Simulation summary

compound, case, theory, remark, result
"amorphous mixed oxide of indium, gallium and zinc in the atomic proportions 2:1:3", "Zn atom (bonded to 5 O at 2.00 to 2.37 Å), defect-free, quenched sample 7", LAK on r2SCAN geometries, such values missed their lab check; a learned potential made the glass, C_Q(⁶⁷Zn) -16.4 MHz
amorphous Ga-Zn mixed oxide with a molar Ga-to-Zn ratio of 1:5, "Zn atom (with a share of the trapped electrons; neighbours O at 1.99, 2.00 and 2.17 Å; nearest metal Ga at 2.44 Å; 1.78 Å from the defect) at an O vacancy holding one H (charge -1; as H on metal; the missing O was bonded to 1 Ga and 3 Zn; nearest metals Ga at 1.6 Å, Zn at 1.8 Å, Zn at 2.1 Å, Zn at 2.7 Å and Ga at 3.2 Å)", LAK on r2SCAN geometries, "such values missed their lab check; a learned potential made the glass; metals trap two of the electrons, and in HSE06 such forms are almost never as stable as charge +1; the sign means little, as η is near 1", C_Q(⁶⁷Zn) 25.7 MHz; electric-field-gradient (EFG) asymmetry η 0.93
amorphous Ga-Zn mixed oxide with a molar Ga-to-Zn ratio of 1:1, "Zn atom (bonded to 4 O; to 5 O without the defect; 2.39 Å from the defect) at an O vacancy holding one H (charge +1; as H on metal; the missing O was bonded to 2 Ga and 2 Zn; nearest metals Ga at 1.8 Å, Ga at 2.1 Å, Zn at 2.4 Å, Zn at 2.4 Å and Zn at 3.5 Å)", DFT-r2SCAN, "such values missed their lab check; a learned potential made the glass; the sign means little, as η is near 1", C_Q(⁶⁷Zn) 14.3 MHz; electric-field-gradient (EFG) asymmetry η 0.91
amorphous In-Zn mixed oxide with a molar In-to-Zn ratio of 1:5, "Zn atom (bonded to 4 O; 2.99 Å from the defect) at interstitial H (charge -1; as a hydroxyl; nearest metals Zn at 2.4 Å, Zn at 2.5 Å, Zn at 2.7 Å, Zn at 2.8 Å and Zn at 2.8 Å)", DFT-r2SCAN, "such values missed their lab check; a learned potential made the glass; it may ionize in a larger cell; metals trap two of the electrons, and in HSE06 such forms are almost never as stable as charge +1; the sign means little, as η is near 1", C_Q(⁶⁷Zn) 16.3 MHz; electric-field-gradient (EFG) asymmetry η 0.90
amorphous In-Zn mixed oxide with a molar In-to-Zn ratio of 1:3, "Zn atom (bonded to 4 O; to 5 O without the defect; 3.93 Å from the defect) at an O vacancy with one H 4.1 Å away (charge -1; as H on metal; the missing O was bonded to 1 In and 3 Zn; the metals nearest to the vacant site are In at 1.4 Å, Zn at 1.8 Å, Zn at 2.1 Å, Zn at 2.7 Å and Zn at 3.3 Å)", LAK on r2SCAN geometries, "such values missed their lab check; a learned potential made the glass; it may ionize in a larger cell; metals trap two of the electrons, and in HSE06 such forms are almost never as stable as charge +1; the sign means little, as η is near 1", C_Q(⁶⁷Zn) -17.3 MHz
amorphous Ga-Zn mixed oxide with a molar Ga-to-Zn ratio of 1:2, "Zn atom (bonded to 3 O at 1.87 to 1.96 Å), defect-free, quenched sample 5", LAK on r2SCAN geometries, such values missed their lab check; a learned potential made the glass, C_Q(⁶⁷Zn) 49.1 MHz
amorphous In-Zn mixed oxide with a molar In-to-Zn ratio of 1:2, "Zn atom (bonded to 4 O; 3.22 Å from the defect) at interstitial H (charge -1; as H on metal; nearest metals Zn at 1.7 Å, In at 2.0 Å, Zn at 2.7 Å, In at 2.8 Å and Zn at 2.9 Å)", HSE06 on r2SCAN geometries, such values missed their lab check; a learned potential made the glass; usually not the lowest form at this charge; includes a lasting rearrangement of the glass, C_Q(⁶⁷Zn) 20.8 MHz